{"formula": "tetragonal Ac3IO4", "sg": "P4/mmm", "xc": "r²SCAN", "number of electrons in occupied 5p states per I atom": 5.3, "normalized first moment of the occupied I 5p projected density of states about the VBM [eV]": -2.24}
{"formula": "tetragonal Br2Cl4Rb2Tc", "sg": "I4/mmm", "xc": "HSE06", "calculated direct band gap [eV]": 3.09}
{"formula": "cubic GaHfScZn", "sg": "F-43m", "xc": "r²SCAN", "shortest Hf–Zn bond length [Å]": 2.86, "shortest Sc–Ga bond length [Å]": 2.86, "shortest Sc–Zn bond length [Å]": 2.86}
{"formula": "rhombohedral F6OsRb", "sg": "R-3", "xc": "HSE06", "calculated direct band gap [eV]": 3.83}
{"formula": "monoclinic F7Hg3K", "sg": "C2/m", "xc": "r²SCAN", "shortest Hg–F bond length [Å]": 2.24, "shortest K–F bond length [Å]": 2.55}
{"formula": "monoclinic lanthanum nickel manganite", "sg": "C2/m", "xc": "r2SCAN+U", "magnetic moment on the nickel atom [Bohr magnetons]": 1.64, "magnetic moment on the manganese atom [Bohr magnetons]": 2.73, "lab value": "La2NiMnO6 (double perovskite): ordered moment = 1.9 μB (ceramic, for Ni, neutron diffraction), ordered moment = 3 μB (ceramic, for Mn, neutron diffraction)"}
{"formula": "orthorhombic Ir2MgRhSn2Y3", "sg": "Amm2", "xc": "r²SCAN", "number of electrons in occupied 5s states per Sn atom": 1.3, "normalized first moment of the occupied Sn 5s projected density of states about E_F [eV]": -8.09, "number of electrons in occupied 5p states per Sn atom": 2.8, "normalized first moment of the occupied Sn 5p projected density of states about E_F [eV]": -3.24}
{"formula": "monoclinic F8HfKNa2", "sg": "P2/m", "xc": "r²SCAN", "binding energy per atom relative to free atoms (SOC included) [eV/atom]": 4.56}
{"formula": "Ti2NbSi", "sg": "Cmcm", "xc": "r²SCAN", "V_zz(Ti) [×10²¹ V/m²]": -1.61, "EFG asymmetry parameter η at the Ti site": 0.05, "magnitude of the Ti quadrupole coupling constant [MHz]": 9.59, "max. NQR freq. (Ti) [MHz]": 2.05, "V_zz(Nb) [×10²¹ V/m²]": -6.74, "EFG asymmetry parameter η at the Nb site": 0.90}
{"formula": "tetragonal AlAu2Cu4", "sg": "I4/mmm", "xc": "r²SCAN", "mean Cu Bader volume [Å^3]": 13.0, "mean Au Bader volume [Å^3]": 22.2, "mean Al Bader volume [Å^3]": 6.5}
{"formula": "NdBO3", "sg": "Pnma", "xc": "r2SCAN shifted to the HSE06 gap", "refractive index for 589 nm light polarised parallel to the a-axis": 1.81, "real part of the refractive index for E ∥ b at 589 nm": 1.89, "c-axis refractive index at 589 nm": 1.89, "lab value": "refractive index = 1.903 (at 589 nm, greatest principal value)"}
{"formula": "triclinic Cl7KSb2", "sg": "P-1", "xc": "r2SCAN+rVV10 shifted to the HSE06 gap", "refractive index n (λ → ∞)": 1.97, "electronic contribution to the dielectric constant": 3.88, "n(589 nm)": 2.04, "optical anisotropy Δn in the long-wavelength limit": 0.073, "birefringence (λ = 589 nm)": 0.087, "Abbe number": 19}
{"formula": "MnTl2SiPo4", "sg": "I-42m", "xc": "r2SCAN+rVV10", "ΔH_f [eV/atom]": -0.17}
{"formula": "monoclinic As8CoRu3", "sg": "P2/m", "xc": "r²SCAN", "lightness (L*)": 74, "CIELAB a* (+ red, − green)": 0.00, "CIELAB b* (+ yellow, − blue)": -3, "colour coordinate C* (CIELAB)": 3}
{"formula": "Au4SnBi2Sb", "sg": "I4/mmm", "xc": "r2SCAN+rVV10", "shortest Au–Sn bond length [Å]": 2.85, "shortest Au–Bi bond length [Å]": 2.88, "shortest Au–Sb bond length [Å]": 2.88}
{"formula": "tetragonal La3Mg", "sg": "I4/mmm", "xc": "r²SCAN", "unscreened Drude plasma energy [eV]": 3.89, "lowest principal unscreened plasma frequency [eV]": 3.82, "energy of the lowest plasmon mode [eV]": 10.01, "−ε′/ε″ (633 nm)": 0.82, "α_s (opaque sample) [%]": 29, "visible light transmittance of a 10 nm film [%]": 23}
{"formula": "rhombohedral BiSSbTe2", "sg": "R3m", "xc": "r2SCAN+rVV10 shifted to the HSE06 gap", "ordinary refractive index at 589 nm": 6.45, "c-axis refractive index at 589 nm": 5.40}
{"formula": "orthorhombic EuPdSb", "sg": "Pnma", "xc": "r²SCAN", "mean Eu Bader volume [Å^3]": 20.0, "mean Pd Bader volume [Å^3]": 23.0, "mean Sb Bader volume [Å^3]": 28.4}
{"formula": "monoclinic F7Mn2", "sg": "C2/c", "xc": "r2SCAN+U+rVV10", "average partial charge on manganese by Bader partitioning [e]": 2.14, "average partial charge on fluorine by Bader partitioning [e]": -0.61}
{"formula": "triclinic C20H20CoN6O10", "sg": "P-1", "xc": "r2SCAN+rVV10", "shortest O–H bond length [Å]": 0.98, "shortest N–H bond length [Å]": 1.02, "shortest C–H bond length [Å]": 1.07, "shortest O–N bond length [Å]": 1.23, "shortest C–O bond length [Å]": 1.26, "shortest C–N bond length [Å]": 1.33}
{"formula": "VPd6Au5", "sg": "Cmmm", "xc": "HSE06", "calculated energy band gap [eV]": 0.00}
{"formula": "monoclinic Ag2Au6Cu", "sg": "C2/m", "xc": "r²SCAN", "interband imaginary permittivity ε″ at 0.5 eV": 73, "interband imaginary permittivity ε″ at 0.75 eV": 27, "interband imaginary permittivity ε″ at 1 eV": 10, "interband imaginary permittivity ε″ at 1.25 eV": 5.0, "interband imaginary permittivity ε″ at 1.5 eV": 2.9, "interband imaginary permittivity ε″ at 2 eV": 3.2}
{"formula": "Ba2AgSe3", "sg": "Cmcm", "xc": "r2SCAN+rVV10", "intraband plasma frequency [eV]": 1.49, "r.m.s. Fermi speed [×10⁵ m/s]": 2.10, "ρ_0 × λ [×10⁻¹⁶ Ω m²]": 48.2, "minimum plasma frequency [eV]": 1.05, "largest principal plasma frequency [eV]": 2.06, "resistivity × MFP along the best axis [×10⁻¹⁶ Ω m²]": 25.7}
{"formula": "triclinic OsC6N4H8Cl4", "sg": "P-1", "case": "189Os Mössbauer spectrum", "xc": "r2SCAN+rVV10", "Os Mössbauer isomer shift with respect to the ¹⁸⁹Ir source [mm/s]": 0.69}
{"formula": "Tl5AgI6", "sg": "C2/m", "xc": "r2SCAN+rVV10", "number of electrons in occupied 6s states per Tl atom": 2.0, "normalized first moment of the occupied Tl 6s projected density of states about the VBM [eV]": -4.22, "number of electrons in occupied 6p states per Tl atom": 1.0, "number of electrons in occupied 4d states per Ag atom": 9.9, "normalized first moment of the occupied Ag 4d projected density of states about the VBM [eV]": -2.69, "number of electrons in occupied 5p states per I atom": 5.3}
{"formula": "orthorhombic Au2In5Sr", "sg": "Immm", "xc": "r²SCAN", "stiffness matrix element C44 [GPa]": 22.3, "stiffness matrix element C55 [GPa]": 13.4, "stiffness matrix element C66 [GPa]": 25.2}
{"formula": "C12H14N2NiO8", "sg": "P-1", "xc": "r2SCAN+rVV10", "effective density of states in the valence band at room temperature [cm^-3]": 6.9e+20, "energy separation to the next valence band of the same spin [eV]": 0.00, "energy distance to the opposite-spin VBM [eV]": 0.27}
{"formula": "CoNi4Pt3", "sg": "C2/m", "xc": "r²SCAN", "absolute local spin moment on Co including SOC [Bohr magnetons]": 2.07, "absolute local spin moment on Ni including SOC [Bohr magnetons]": 0.91, "total spin moment (SOC included) [μB per formula unit]": 5.97}
{"formula": "monoclinic C2LaO6Rb", "sg": "C2/c", "xc": "r²SCAN", "magnitude of the La quadrupole coupling constant [MHz]": 30.1, "max. NQR freq. (La) [MHz]": 6.00, "V_zz(C) [×10²¹ V/m²]": 2.94, "EFG asymmetry parameter η at the C site": 0.21}
{"formula": "triclinic Au5Ga2Zn5", "sg": "P-1", "xc": "r²SCAN", "mean Au Bader volume [Å^3]": 21.8, "mean Zn Bader volume [Å^3]": 13.0, "mean Ga Bader volume [Å^3]": 14.7}
{"formula": "cubic AuSbZn", "sg": "F-43m", "xc": "r²SCAN", "bulk modulus [GPa]": 88}
{"formula": "cubic AlNiRhZr", "sg": "F-43m", "xc": "r²SCAN", "real part of the dielectric function at 633 nm": 6.2, "imaginary part of the dielectric constant at a wavelength of 633 nm": 14}